Simulation summary

VMo4Si3 in I4/mcm, no. 140 by r2SCAN → mean formation energy of a set of vacancies 1.88 eV
arsenopyrite-type FeAsSe by r²SCANh → volume per atom 16 Å³ per atom
KPr2Te3 in P-3m1, no. 164 by r²SCAN+rVV10 → bulk modulus K 37 GPa
Hf4GaAlC2 in P-6m2, no. 187, (20-21) surface by PBEsol → γ_surf 2.2 J/m²
antiperovskite Li3OBr in Pm-3m by r²SCAN+rVV10 → formation energy from the elements -1.9 eV per atom
Zn2In2O5 in R3m by HSE06 (on a learned potential's structures, which DFT didn't relax again where its forces were small, with any size correction from that potential's own relaxations, and in HSE06's lattice) → HSE06 migration barrier of interstitial Cu along the lowest-energy path 0.492 eV
TiZnGa2 in P4/mmm, no. 123, (100) surface by r²SCAN+rVV10 → γ_surf 1.7 J/m²
Pa15TaN16 in Im-3m, no. 229, spin polarisation off by r2SCAN → volume per atom 15 Å³ per atom